Simulation summary

## (001)-oriented BCo surface (No. 62), d_slab = 7.8 Å
PBE results
remark: doubtful: it includes the strain energy of another functional's geometry
E_surf: 3.10 J/m²

## (100)-oriented B3NP2 surface (No. 44), d_slab = 7.5 Å
PBEsol results
E_surf: 1.35 J/m²

## CuMnSe2 (R-3m), (11-20) surface, 3.7 Å film
PBE results
E_surf: 0.21 J/m²

## (11-20)-oriented AsGa3PSb surface (No. 156), d_slab = 4.0 Å
r2SCAN results
remark: doubtful: it includes the strain energy of another functional's geometry
E_surf: 0.49 J/m²

## (111)-oriented gamma′-Co3Ta surface, d_slab = 6.2 Å
MACE-MPA-0 (machine-learned potential) results
E_surf: 2.57 J/m²

## (001)-oriented orthorhombic BaI2 surface (No. 62), d_slab = 10.8 Å
PBE results
E_surf: 0.05 J/m²

## (100)-oriented SeTe2 surface (No. 5), d_slab = 10.8 Å
PET-OMat-S (machine-learned potential) results
E_surf: 0.09 J/m²

## (10-10)-oriented CSi surface (No. 194), d_slab = 7.5 Å
PBE results
E_surf: 2.92 J/m²
experimental value: CSi (hexagonal, P63mc): mean surface energy 3 J/m²